formula & space group & method & remark & highest Γ-point phonon frequency [cm⁻¹] \\
\hline
Hf3N4Nb & #166 & PET-OMAD-S (machine-learned potential) & without LO-TO splitting & 569 \\